We ran r2SCAN+D4 on NbS2Cl2 (C2/m) and found that its DOS effective mass of electrons mde is 2.45 mₑ, its minimum energy separation to the next conduction band for states near the CBM is 0.43 eV, its effective electron mass mn* in the direction of lowest mass is 1.25 mₑ, its electron effective mass in the heaviest direction is 3.97 mₑ, its splitting between the lowest and next conduction bands at the conduction band minimum is 0.63 eV and its density of states effective mass of holes mdh is 4.22 mₑ.

When spinel MgSc2Te4 is calculated with r2SCAN+rVV10, the DOS effective mass of electrons mde is 0.42 mₑ, the effective electron mass mn* in the direction of lowest mass is 0.45 mₑ, the electron effective mass in the heaviest direction is 0.45 mₑ, the splitting between the lowest and next conduction bands at the conduction band minimum is 0.37 eV, the density of states effective mass of holes mdh is 1.28 mₑ and the lowest hole effective mass in any crystal direction is 0.57 mₑ.

We ran r2SCAN on stannite Cu2HgGeS4 (I-42m) and found that its DOS effective mass of electrons mde is 0.09 mₑ, its effective electron mass mn* in the direction of lowest mass is 0.09 mₑ, its electron effective mass in the heaviest direction is 0.11 mₑ, its splitting between the lowest and next conduction bands at the conduction band minimum is 2.04 eV, its density of states effective mass of holes mdh is 1.46 mₑ and its lowest hole effective mass in any crystal direction is 0.84 mₑ.

We ran r2SCAN+rVV10 on vacancy-ordered double perovskite Rb2ZrCl6 (Fm-3m) and found that its DOS effective mass of electrons mde is 9.73 mₑ, its effective electron mass mn* in the direction of lowest mass is 2.31 mₑ, its electron effective mass in the heaviest direction is 2.31 mₑ, its splitting between the lowest and next conduction bands at the conduction band minimum is 0.00 eV, its density of states effective mass of holes mdh is 7.73 mₑ and its lowest hole effective mass in any crystal direction is 1.98 mₑ.

We ran r2SCAN on rhombohedral GaAlO3 (R-3) and found that its DOS effective mass of electrons mde is 0.35 mₑ, its effective electron mass mn* in the direction of lowest mass is 0.34 mₑ, its electron effective mass in the heaviest direction is 0.36 mₑ, its splitting between the lowest and next conduction bands at the conduction band minimum is 2.90 eV, its density of states effective mass of holes mdh is 7.10 mₑ and its lowest hole effective mass in any crystal direction is 1.95 mₑ.

When orthorhombic CaSn2O5 (Cmcm) is calculated with r2SCAN, the DOS effective mass of electrons mde is 0.30 mₑ, the effective electron mass mn* in the direction of lowest mass is 0.28 mₑ, the electron effective mass in the heaviest direction is 0.36 mₑ, the splitting between the lowest and next conduction bands at the conduction band minimum is 2.17 eV, the density of states effective mass of holes mdh is 8.62 mₑ and the lowest hole effective mass in any crystal direction is 1.60 mₑ.

We ran r2SCAN+rVV10 on cubic NaAg3Br4 (Pm-3m) and found that its DOS effective mass of electrons mde is 0.23 mₑ, its effective electron mass mn* in the direction of lowest mass is 0.23 mₑ, its electron effective mass in the heaviest direction is 0.23 mₑ, its splitting between the lowest and next conduction bands at the conduction band minimum is 0.78 eV, its density of states effective mass of holes mdh is 2.56 mₑ and its lowest hole effective mass in any crystal direction is 0.77 mₑ.

We ran r2SCAN+rVV10 on triclinic mercury(I) perrhenate (HgReO4) (P-1) and found that its DOS effective mass of electrons mde is 1.87 mₑ, its effective electron mass mn* in the direction of lowest mass is 0.81 mₑ, its electron effective mass in the heaviest direction is 4.91 mₑ, its splitting between the lowest and next conduction bands at the conduction band minimum is 0.92 eV, its density of states effective mass of holes mdh is 1.40 mₑ and its lowest hole effective mass in any crystal direction is 0.90 mₑ.

When hexagonal GaSiAsS (P-6m2) is calculated with r2SCAN+rVV10, the DOS effective mass of electrons mde is 1.31 mₑ, the effective electron mass mn* in the direction of lowest mass is 0.35 mₑ, the electron effective mass in the heaviest direction is 1.08 mₑ, the splitting between the lowest and next conduction bands at the conduction band minimum is 0.73 eV, the density of states effective mass of holes mdh is 0.87 mₑ and the lowest hole effective mass in any crystal direction is 0.18 mₑ.

We ran r2SCAN+rVV10 on monoclinic LiCrSnSe4 (P2/m) and found that its DOS effective mass of electrons mde is 1.30 mₑ, its effective electron mass mn* in the direction of lowest mass is 0.34 mₑ, its electron effective mass in the heaviest direction is 11.22 mₑ, its splitting between the lowest and next conduction bands at the conduction band minimum is 1.31 eV, its density of states effective mass of holes mdh is 1.89 mₑ and its lowest hole effective mass in any crystal direction is 0.47 mₑ.

When Lu2CBr2 (R-3m) is calculated with r2SCAN+D4, the DOS effective mass of electrons mde is 2.23 mₑ, the minimum energy separation to the next conduction band for states near the CBM is 3.41 eV, the effective electron mass mn* in the direction of lowest mass is 0.35 mₑ, the electron effective mass in the heaviest direction is 12.18 mₑ, the splitting between the lowest and next conduction bands at the conduction band minimum is 3.63 eV and the density of states effective mass of holes mdh is 3.39 mₑ.

We ran r2SCAN on α-PbO2-type germania (Pbcn) and found that its DOS effective mass of electrons mde is 0.25 mₑ, its effective electron mass mn* in the direction of lowest mass is 0.24 mₑ, its electron effective mass in the heaviest direction is 0.26 mₑ, its splitting between the lowest and next conduction bands at the conduction band minimum is 3.95 eV, its density of states effective mass of holes mdh is 4.83 mₑ and its lowest hole effective mass in any crystal direction is 0.92 mₑ.